Formula & System & Functional & Remark & Result \\
\hline
SiO$_{2}$ on the Si$_{3}$N$_{4}$ substrate & Si atom (bonded to 2 O at 1.68 to 1.69 Å, 1 N at 1.71 Å and 1 Si at 2.36 Å; 1.4 Å from the defect's centre; 0.3 Å into the amorphous SiO2 from the interface) at an O vacancy (charge -2; 0.4 Å into the amorphous SiO2 from the interface) in a stack & PBEsol ΔSCF on HSE06 geometries & atoms' shifts narrowly missed their lab check; one small model of the interface; the carrier is trapped on other atoms nearby; the frozen core made Si's shifts 12% too large in test molecules & Si 2p core-level shift (CLS) referenced to the same atom in the defect-free cell -2.41 eV; Si 2p initial-state shift referenced to the same atom without the defect -1.60 eV; final-state relaxation contribution to the Si 2p BE shift vs. the same atom with no defect -0.81 eV \\
SiO$_{2}$/4H-SiC structure (polar faces) after nitridation & Si atom (bonded to 4 O at 1.59 to 1.68 Å; 2.5 Å from the defect's centre; 3.0 Å into the amorphous SiO2 from the interface at the C face (000-1) of 4H-SiC) at an O vacancy (charge +2; 5.4 Å into the amorphous SiO2 from the interface at the C face (000-1) of 4H-SiC) in a stack & HSE06 ΔSCF & atoms' shifts narrowly missed their lab check; one small model of the interface; not converged with the cell's size; the frozen core made Si's shifts 12% too large in test molecules; includes this model's interface dipole & ΔE$_{B}$(Si 2p) relative to the mean E$_{B}$ inside the 4H-SiC without the defect 2.83 eV \\